Simulation summary

hexagonal O₂₂Sn₅W₈ (P6₃/m) | DFT-HSE06 | formation energy per atom: -1.80 eV per atom
cubic MgPaPt₂ (Fm3̄m) | DFT-r2SCAN | density: 13.80 g/cm^3 | energy above the convex hull of competing phases: 56 meV/atom | cohesive energy: 5.77 eV per atom | density of states at the Fermi level: 0.70 per eV per atom